Calculations on a (11-20)-cut slab of Ba2MgAu6Al (film thickness ~10 Å, plane indexed on the ordered lattice, Pt replacing the outermost Au atoms) with HSE06 yield a near-Fermi-level density of states (DOS, window half-width ≈ 0.2 eV) of 0.255 states/eV per atom.

Calculations on LaBi2Sb2 (Cmcm) with r²SCAN-L yield a near-Fermi-level density of states (DOS, window half-width ≈ 0.2 eV) of 0.483 states/eV per atom.

Calculations on the (100) surface of LaAuAgGe2 (I-4m2) (4.4 Å film) with PBEsol yield a near-Fermi-level density of states (DOS, window half-width ≈ 0.2 eV) of 0.369 states/eV per atom.

Calculations on a 2D sheet of TaSn2Se6 (C2/m) (layer count 1) with rVV10 yield a near-Fermi-level density of states (DOS, window half-width ≈ 0.2 eV) of 0.245 states/eV per atom.